Calculated properties

CaAgO2 [Cmme], under uniaxial strain of +2.4% in the [001] direction, other dimensions fixed by DFT-PBEsol → mean nearest-neighbour (NN) spacing 2.193 Å, smallest first-neighbour distance of silver 2.096 Å, maximum first-shell Ag–neighbour separation r_max 2.261 Å